DFT results

When the reaction Ga-O + HCl → Ga-Cl + H-O of one molecule with one Ga-O bond in Ga<sub>2</sub>O<sub>3</sub> in non-crystalline form (prior to adsorption, one representative bond of length 1.85 Å between the Ga to be attacked (bound to 4 O) and the leaving O (bound to 3 Ga, at 113° and 130° to the bond)) is calculated with r²SCAN+rVV10 (remark: a learned potential made the glass), the partial charge of the attacked gallium from Bader analysis is 1.92 e and the net Bader charge on the departing O is -1.29 e.
We ran r²SCAN+rVV10 on the reaction Ga-O + H2O → Ga-OH + H-O of one molecule with one Ga-O bond in InGaZnO<sub>4</sub> in non-crystalline form (at one 1.87 Å bond picked as typical, with the attacked Ga bonded to 5 O, and the leaving O to 1 Ga, 2 Zn and 1 In at angles of 103°, 106° and 131° to the bond, in the product) (remark: a learned potential made the glass; other bonds change too; the attacked bond doesn't fully break) and found that its partial charge of the attacked gallium from Bader analysis is 1.99 e, its net Bader charge on the departing O is -1.34 e, its Bader charge q of the O from the incoming molecule is -1.33 e and its QTAIM charge of the transferred H atom is 0.65 e.